First-principles data

* Al$_{2}$SnTe$_{4}$ (I422), (310) surface plane: r²SCAN+rVV10 (remark: perhaps lowered by a distortion) surface energy per unit area 0.27 J/m^2